DFT results

| compound | symmetry | method | V/N [Å³ per atom] |
|---|---|---|---|
| Sn7Ni2Ba3 | Cmmm | r2SCAN | 27.6 |